When the band of the rock of CH3 bonded to N (mixed with the bend of OH bonded to Si; antisymmetric N-C stretch of CH3 bonded to N; the 3rd highest in wavenumber of 3 such; one mode per cell) at the reacting site after the step O-H* + Mo(NMe2)4 → O-Mo(NMe2)3* + HNMe2 on alpha-cristobalite SiO2 (101) surface carrying 4.9 × 10¹⁴ single silanols/cm² (1.6 nm² cell) is calculated with rev-vdW-DF2 (remark: not checked against measurements; the product may have lower forms), the integrated IR absorption intensity per cell, polarised along the surface normal is 4.9 km/mol.

When the Mg–S complex (Mg_C–S_C) in cubic C [Fd-3m] (charge -1, spin 1/2, about Cs symmetry, nucleus: Mg with 9 C at 1.80 to 2.34 Å and 1 S at 2.12 Å, part of the defect, 2.12 Å from the atom with the most spin) is calculated with DD-PBE0 on HSE06 geometries (remark: this charge is never the stable one; probably depends on the cell's size; the isotropic part lacks core polarization), the isotropic hyperfine constant a(²⁵Mg) is 0.30 MHz and the b(²⁵Mg) = (A∥ − a)/2 is -0.11 MHz.

We ran r²SCAN ΔSCF on an O atom (neighbours Ga at 1.84 Å (which has 4 O), Ga at 1.85 Å (4 O), Ga at 2.03 Å (5 O); 2.85 Å from the defect) at interstitial H (charge -1; as H on metal; nearest metals Ga at 1.5 Å, Ga at 2.6 Å, Ga at 2.8 Å, Ga at 3.4 Å and Zn at 3.4 Å) in amorphous phase of In-Ga-Zn-O with 1:2:1 cation stoichiometry (remark: not checked against measurements; a learned potential made the glass; usually not the lowest form at this charge; includes a lasting rearrangement of the glass; without the cell's charged background, about 0.2 eV higher per unit of positive charge) and found that its ΔE_B(O 1s) with respect to the pristine-film O average is 0.70 eV.

When a Ga atom (bonded to 4 O; 3.05 Å from the defect) at an O vacancy with one H 3.6 Å away (charge -1; as H on metal; the missing O was bonded to 1 Ga and 3 Zn; the metals nearest to the vacant site are Zn at 1.2 Å, Ga at 1.6 Å, Zn at 2.4 Å, Ga at 3.0 Å and Ga at 3.5 Å) in amorphous In-Ga-Zn oxide (In:Ga:Zn = 1:3:2) is calculated with r²SCAN (remark: such values missed their lab check; a learned potential made the glass; metals trap two of the electrons, and in HSE06 such forms are almost never as stable as charge +1), the C_Q(⁷¹Ga) is -18.3 MHz and the quadrupolar asymmetry parameter η_Q is 0.54.